Computed values

When an unsupported 12-cation-layer (101) slab cleaved from ferroelectric o-Hf0.5Zr0.5O2 (Pca21) (c-axis polarization, alternating hafnium and zirconium planes, uptake of 1 OH⁻ per 37 Å² on the positive face and as many H⁺ on the negative face) is calculated with one-shot HSE06 on r²SCAN+rVV10 orbitals and geometries (remark: not checked against measurements; the bare film is only metastable), the reaction energy relative to the bare film per pair of charges added to the surfaces, with uptake of H2O (negative if favorable) is -3.205 eV. When an isolated slab with 6 metal-atom layers built from bulk P42/nmc ZrO2 in the (110) orientation (planes indexed using lattice constants 3.6, 3.6, 5.2 Å, after adsorption of 2 HCl on each face of the 26 Å² cell) is calculated with r²SCAN+rVV10 (remark: not checked against measurements; the bare film is only metastable; it may have no barrier to the lower form; only metastable), the E_ads per HCl on the clean slab (negative if exothermic) is -1.774 eV. When a slab model of the antipolar orthorhombic Pbca HfO2 (001) surface (free-standing, 6 cation layers) (Miller indices referred to a 10.0 × 5.2 × 5.0 Å cell, NH substituted for O, 2 per 52 Å² surface cell on each side) is calculated with r²SCAN+rVV10 (remark: not checked against measurements; the bare film is only metastable), the ΔE per O → NH substitution vs. the bare slab (NH3 in, H2O out, negative if favorable) is 0.665 eV.